First-principles data

Crystal  Case  Method  Remark  Free-surface segregation energy from a substitutional site in bulk Cu (negative if bound) (solute at its most stable site on either fracture surface) [eV]
zinc solute at the Σ11[1-10](332) symmetrical tilt grain boundary in face-centered cubic copper  area per solute atom of 1.20 nm²  r²SCAN  not checked against measurements  -0.28